Simulation summary

β-Si3N4 in P6_3/m, Ti_Si-C_Si associate, ground-state configuration in each charge state / HSE06 (remark: the supercell may bias an open shell's anisotropy; it may have changed its form; not checked against measurements) / change in formation energy at -2% biaxial strain in the (001) plane (charge -1, Fermi level at the valence band top) -218 meV